First-principles data

Task: estimate the MS-B86bl result for HfOsAs (space group P-62m).
Answer: density of states within about 0.2 eV of the Fermi level 0.543 states/eV per atom